Computed values

Calculations on trigonal Sb2SrZn2 (P-3m1) (on the lattice of CaZn2Sb2) with LDA yield an electronic DOS in a window of about ±0.2 eV centered on the Fermi energy of 0.047 states/eV per atom. Calculations on tetragonal Mo2Ta (I4/mmm) (on the lattice of TaNi2) with r2SCAN yield an electronic DOS in a window of about ±0.2 eV centered on the Fermi energy of 0.557 states/eV per atom, a mean Fermi velocity ⟨v_F⟩ of 7.786 10⁵ m/s, an orientationally averaged unscreened plasma frequency of 9.644 eV, a ħω_p,ab of 9.593 eV, an unscreened plasma frequency along c of 9.745 eV and a direction-averaged ρλ of 5.185 10⁻¹⁶ Ω m². With PBEsol, we obtain for NiAs-type IrSn an electronic DOS in a window of about ±0.2 eV centered on the Fermi energy of 0.391 states/eV per atom, a mean Fermi velocity ⟨v_F⟩ of 7.981 10⁵ m/s, an orientationally averaged unscreened plasma frequency of 6.325 eV, a ħω_p,ab of 6.836 eV, an unscreened plasma frequency along c of 5.151 eV and a direction-averaged ρλ of 10.99 10⁻¹⁶ Ω m². With WC, we obtain for hexagonal N4Nb3V (P-6m2) (on the lattice of VW3N4) an electronic DOS in a window of about ±0.2 eV centered on the Fermi energy of 0.127 states/eV per atom.